Calculated properties

crystal & space group & theory & remark & mixing enthalpy with respect to R3 NaLaIn2Cl6 and R3 NaLaLi2Cl6 [meV per atom] \\
\hline
NaLaLiInCl6 & R3 & r2SCAN+rVV10 & doubtful: the cell and its end members may not have kept one structure & 32.78 \\